PBE+D3(BJ) run on CdS (cadmium sulfide) [P63/mmc, #194] finished: theoretical lowest direct band-gap energy E_dir = 0.708 eV; vs experimental value: CdS (wurtzite, P63mc): band gap = 2.41 eV (300 K)